First-principles data

## CH<sub>2</sub>OH* on Mo(110) with C5H5 preadsorbed at 2.3 nm⁻², 1.75 nm² surface supercell
rev-vdW-DF2 results
shortest bond from adsorbate C to surface Mo: 2.24 Å
shortest bond from adsorbate H to surface Mo: 2.15 Å
shortest bond from adsorbate O to surface Mo: 2.30 Å
longest C-H bond length within the adsorbate: 1.14 Å
C-O bond length within the adsorbate: 1.50 Å
O-H bond length within the adsorbate: 0.98 Å